We ran DFT-r2SCAN on Zr$_{2}$TaB$_{2}$ [P4/mbm] (no spin) and found that its calculated band gap is 0.00 eV.